compound, system, method, remark, log10 of the reverse rate constant in s⁻¹ (250 °C)
bare W(110), "reaction Hf(NMe2)4 → C8H23HfN4* + H* (by C-H scission; Hf(NMe2)4 = tetrakis(dimethylamido)hafnium) at a full inhibitor layer of methanesulfonic acid (bound by MeSO3H → CH3SO3* + ½ H2; 6.1 per nm²), 1.48 nm² cell, gas at 10 Pa", transition-state theory on r2SCAN+rVV10, "not checked against measurements; a product has no bond to the surface, and might desorb; an inhibitor lifts off the surface, over an unknown barrier; an unconfirmed saddle; includes a rearrangement of the surface; the inhibitors move aside, over an unknown barrier; with estimated vibrations", 3.2